HSE06 (partly with r2SCAN force constants) + T-matrix and Boltzmann transport run on alpha-GaN, aluminum substitutional on gallium (Al(Ga)), charge state 0, orientational average (remark: the same calculation in r2SCAN missed its lab check) finished: threshold defect concentration (lowering the lattice thermal conductivity at 300 K by 10%) = 2.3e+19 cm⁻³, threshold defect concentration (lowering the lattice thermal conductivity at 300 K by 50%) = 5.2e+20 cm⁻³
PBEsol (partly with r2SCAN force constants) + T-matrix and Boltzmann transport run on alpha-Ga2O3 [R-3c, rhombohedral], boron substitutional on gallium (B(Ga)), neutral, B relaxed off-center, directionally averaged (remark: the same calculation in r2SCAN missed its lab check; the change in the bonds probably reaches beyond the atoms calculated) finished: threshold defect concentration (lowering the lattice thermal conductivity at 300 K by 10%) = 5.9e+19 cm⁻³
PBEsol (partly with r2SCAN force constants) + T-matrix and Boltzmann transport run on zinc-blende GaAs, boron substitutional on gallium (B(Ga)), neutral charge state (remark: the same calculation in r2SCAN missed its lab check) finished: threshold defect concentration (lowering the lattice thermal conductivity at 300 K by 10%) = 2.7e+19 cm⁻³, threshold defect concentration (lowering the lattice thermal conductivity at 300 K by 50%) = 4.4e+20 cm⁻³
PBEsol (partly with r2SCAN force constants) + T-matrix and Boltzmann transport run on diamond cubic Si [Fd-3m], N on Si's site, neutral, 1 unpaired electron, N relaxed off the site (remark: the same calculation in r2SCAN missed its lab check; leaves out scattering by the defect's spin or reorientation; from a small supercell, whose images affect the defect strongly; sensitive to a small gap between the defect's levels) finished: threshold defect concentration (lowering the lattice thermal conductivity at 300 K by 10%) = 6.6e+18 cm⁻³, threshold defect concentration (lowering the lattice thermal conductivity at 300 K by 50%) = 1.1e+20 cm⁻³
r2SCAN + T-matrix and Boltzmann transport run on rutile GeO2 [P4_2/mnm, tetragonal], indium substitutional on germanium (In(Ge)), charge state -1, free-carrier scattering neglected, directionally averaged (remark: this method missed its lab check on dopants that give free carriers; the defect's scattering is probably a little low) finished: threshold defect concentration (lowering the lattice thermal conductivity at 300 K by 10%) = 3.2e+19 cm⁻³, threshold defect concentration (lowering the lattice thermal conductivity at 300 K by 50%) = 5.9e+20 cm⁻³
PBEsol (partly with r2SCAN force constants) + T-matrix and Boltzmann transport run on cubic BN, interstitial magnesium (Mg(i)), defect charge +2, carrier-phonon scattering not included (remark: the same calculation in r2SCAN missed its lab check on dopants that give free carriers; the defect's scattering is probably a little low; from a small supercell, whose images affect the defect strongly) finished: threshold defect concentration (lowering the lattice thermal conductivity at 300 K by 10%) = 2.6e+18 cm⁻³, threshold defect concentration (lowering the lattice thermal conductivity at 300 K by 50%) = 4e+19 cm⁻³
PBEsol (partly with r2SCAN force constants) + T-matrix and Boltzmann transport run on zinc-blende SiC, silver substitutional on silicon (Ag(Si)), neutral charge state, spin magnetic moment 3 μB (remark: the same calculation in r2SCAN missed its lab check; leaves out scattering by the defect's spin or reorientation; may not be converged in the phonon mesh; from a small supercell, whose images affect the defect strongly) finished: threshold defect concentration (lowering the lattice thermal conductivity at 300 K by 10%) = 2.1e+18 cm⁻³, threshold defect concentration (lowering the lattice thermal conductivity at 300 K by 50%) = 5.2e+19 cm⁻³
PBEsol (partly with r2SCAN force constants) + T-matrix and Boltzmann transport run on zinc-blende GaP [F-43m, cubic], cobalt substitutional on gallium (Co(Ga)), charge state -1, 3 unpaired electrons, free-carrier scattering neglected (remark: the same calculation in r2SCAN missed its lab check on dopants that give free carriers; the defect's scattering is probably a little low; leaves out scattering by the defect's spin or reorientation; the change in the bonds probably reaches beyond the atoms calculated) finished: threshold defect concentration (lowering the lattice thermal conductivity at 300 K by 10%) = 3.9e+19 cm⁻³, threshold defect concentration (lowering the lattice thermal conductivity at 300 K by 50%) = 6.3e+20 cm⁻³
HSE06 (partly with r2SCAN force constants) + T-matrix and Boltzmann transport run on zinc-blende InP [F-43m], interstitial Ni, neutral (remark: the same calculation in r2SCAN missed its lab check; rough, as an atom is too loosely held to be harmonic) finished: threshold defect concentration (lowering the lattice thermal conductivity at 300 K by 10%) = 8.2e+17 cm⁻³, threshold defect concentration (lowering the lattice thermal conductivity at 300 K by 50%) = 2e+19 cm⁻³
HSE06 (partly with r2SCAN force constants) + T-matrix and Boltzmann transport run on wurtzite AlN [P6_3mc, hexagonal], phosphorus substitutional on nitrogen (P(N)), charge state 0, orientational average (remark: the same calculation in r2SCAN missed its lab check) finished: threshold defect concentration (lowering the lattice thermal conductivity at 300 K by 10%) = 7e+18 cm⁻³, threshold defect concentration (lowering the lattice thermal conductivity at 300 K by 50%) = 1.3e+20 cm⁻³
HSE06 (partly with r2SCAN force constants) + T-matrix and Boltzmann transport run on cubic BAs [F-43m], Sb on B's site, charge +1, 1 unpaired electron, no free-carrier scattering (remark: the same calculation in r2SCAN missed its lab check on dopants that give free carriers; leaves out scattering by the defect's spin or reorientation; from a small supercell, whose images affect the defect strongly) finished: threshold defect concentration (lowering the lattice thermal conductivity at 300 K by 10%) = 4.2e+17 cm⁻³, threshold defect concentration (lowering the lattice thermal conductivity at 300 K by 50%) = 4.4e+18 cm⁻³
HSE06 (partly with r2SCAN force constants) + T-matrix and Boltzmann transport run on Ge-I, substitutional phosphorus impurity (P(Ge)), defect charge +1, carrier-phonon scattering not included (remark: the same calculation in r2SCAN missed its lab check on dopants that give free carriers) finished: threshold defect concentration (lowering the lattice thermal conductivity at 300 K by 10%) = 7.6e+19 cm⁻³
r2SCAN + T-matrix and Boltzmann transport run on zinc indium gallium oxide (ZnInGaO4) [R3m, rhombohedral], scandium substitutional on zinc (Sc(Zn)), orientationally averaged, ordered configuration, +1 charge state, without scattering by free carriers (remark: this method missed its lab check on dopants that give free carriers; the defect's scattering is probably a little low; the real, disordered material conducts heat much less well) finished: threshold defect concentration (lowering the lattice thermal conductivity at 300 K by 10%) = 2.7e+20 cm⁻³
HSE06 (partly with r2SCAN force constants) + T-matrix and Boltzmann transport run on C [Fd-3m], Cu on C's site, neutral, 3 unpaired electrons (remark: the same calculation in r2SCAN missed its lab check; leaves out scattering by the defect's spin or reorientation; from a small supercell, whose images affect the defect strongly) finished: threshold defect concentration (lowering the lattice thermal conductivity at 300 K by 10%) = 1.5e+18 cm⁻³, threshold defect concentration (lowering the lattice thermal conductivity at 300 K by 50%) = 2.3e+19 cm⁻³
r2SCAN + T-matrix and Boltzmann transport run on cubic AlAs, lithium substitutional on aluminum (Li(Al)), defect charge -2, carrier-phonon scattering not included (remark: this method missed its lab check on dopants that give free carriers; the defect's scattering is probably a little low; the change in the bonds probably reaches beyond the atoms calculated) finished: threshold defect concentration (lowering the lattice thermal conductivity at 300 K by 10%) = 4e+18 cm⁻³, threshold defect concentration (lowering the lattice thermal conductivity at 300 K by 50%) = 5.3e+19 cm⁻³
r2SCAN + T-matrix and Boltzmann transport run on monoclinic HfO2, interstitial lithium (Li(i)), charge state +1, free-carrier scattering neglected, directionally averaged (remark: this method missed its lab check on dopants that give free carriers; the defect's scattering is probably a little low; the host's anharmonic force constants fit less well than usual) finished: threshold defect concentration (lowering the lattice thermal conductivity at 300 K by 10%) = 1.2e+20 cm⁻³
PBEsol (partly with r2SCAN force constants) + T-matrix and Boltzmann transport run on α-Al2O3, phosphorus substitutional on oxygen (P(O)), charge state -1, free-carrier scattering neglected, directionally averaged (remark: the same calculation in r2SCAN missed its lab check on dopants that give free carriers; the defect's scattering is probably a little low) finished: threshold defect concentration (lowering the lattice thermal conductivity at 300 K by 10%) = 2.7e+19 cm⁻³, threshold defect concentration (lowering the lattice thermal conductivity at 300 K by 50%) = 4.4e+20 cm⁻³
HSE06 (partly with r2SCAN force constants) + T-matrix and Boltzmann transport run on zinc-blende BP [F-43m, cubic], interstitial hydrogen (H(i)), defect charge -1, carrier-phonon scattering not included (remark: the same calculation in r2SCAN missed its lab check on dopants that give free carriers; from a small supercell, whose images affect the defect strongly) finished: threshold defect concentration (lowering the lattice thermal conductivity at 300 K by 10%) = 7.1e+18 cm⁻³, threshold defect concentration (lowering the lattice thermal conductivity at 300 K by 50%) = 2.2e+20 cm⁻³
HSE06 (partly with r2SCAN force constants) + T-matrix and Boltzmann transport run on wurtzite ZnO [P63mc], P on Zn's site, charge +3, no free-carrier scattering, averaged over directions (remark: the same calculation in r2SCAN missed its lab check on dopants that give free carriers; the defect's scattering is probably a little low) finished: threshold defect concentration (lowering the lattice thermal conductivity at 300 K by 10%) = 3.9e+18 cm⁻³, threshold defect concentration (lowering the lattice thermal conductivity at 300 K by 50%) = 7e+19 cm⁻³
HSE06 (partly with r2SCAN force constants) + T-matrix and Boltzmann transport run on bixbyite In2O3 [Ia-3, cubic], V_O, neutral charge state (remark: the same calculation in r2SCAN missed its lab check; a lower structure may have been missed; this charge state may not be the stable one) finished: threshold defect concentration (lowering the lattice thermal conductivity at 300 K by 10%) = 2.3e+19 cm⁻³, threshold defect concentration (lowering the lattice thermal conductivity at 300 K by 50%) = 6.2e+20 cm⁻³
r2SCAN + T-matrix and Boltzmann transport run on β-Si3N4 [P6_3/m, hexagonal], interstitial magnesium (Mg(i)), charge state +2, free-carrier scattering neglected, directionally averaged (remark: this method missed its lab check on dopants that give free carriers; the defect's scattering is probably a little low; this method makes the pure crystal's conductivity far too high; a defect's relative effect may be much too large; rough, as an atom is too loosely held to be harmonic) finished: threshold defect concentration (lowering the lattice thermal conductivity at 300 K by 10%) = 2.2e+19 cm⁻³, threshold defect concentration (lowering the lattice thermal conductivity at 300 K by 50%) = 3.1e+20 cm⁻³
PBEsol (partly with r2SCAN force constants) + T-matrix and Boltzmann transport run on cubic InAs [F-43m, cubic], zinc substitutional on indium (Zn(In)), defect charge -1, carrier-phonon scattering not included (remark: the same calculation in r2SCAN missed its lab check on dopants that give free carriers; the defect's scattering is probably a little low; the change in the bonds probably reaches beyond the atoms calculated; the host's gap nearly or wholly closes in this functional) finished: threshold defect concentration (lowering the lattice thermal conductivity at 300 K by 10%) = 5.2e+19 cm⁻³
HSE06 (partly with r2SCAN force constants) + T-matrix and Boltzmann transport run on wurtzite InN, phosphorus substitutional on indium (P(In)), charge state +2, free-carrier scattering neglected, directionally averaged (remark: the same calculation in r2SCAN missed its lab check on dopants that give free carriers; the defect's scattering is probably a little low) finished: threshold defect concentration (lowering the lattice thermal conductivity at 300 K by 10%) = 3.9e+18 cm⁻³, threshold defect concentration (lowering the lattice thermal conductivity at 300 K by 50%) = 7.5e+19 cm⁻³
r2SCAN + T-matrix and Boltzmann transport run on zinc-blende GeSi [F-43m, cubic], zirconium substitutional on germanium (Zr(Ge)), ordered host, charge-neutral defect with zirconium relaxed off-center (remark: this method missed its lab check; the real, disordered material conducts heat much less well) finished: threshold defect concentration (lowering the lattice thermal conductivity at 300 K by 10%) = 2.5e+18 cm⁻³, threshold defect concentration (lowering the lattice thermal conductivity at 300 K by 50%) = 3.7e+19 cm⁻³